Calculated properties

Crystal	Method	Transition-state C–C bond length for the bond being broken [angstrom]	Magnitude of the imaginary vibrational wavenumber at the saddle point, slab kept rigid [cm⁻¹]	net Bader charge on the adsorbate in the activated complex [e]	Zero-point energy contribution to the forward activation barrier [eV]
ring opening of adsorbed cyclo[CCCH(O)CHCHCH] to CHCHCHCCCHO* on Rh(211)	rev-vdW-DF2	2.16	423	-0.80	-0.11
CHCHCCHCH(a) → CHCHCCH(a) + CH(a), CoSi₂(110), Co/Si termination	rev-vdW-DF2	2.52	298	-3.60	-0.09